Q: What does r²SCAN give for LiVCl3 [R3c]?
A: The net magnetic moment μ is 0.60 μB per atom.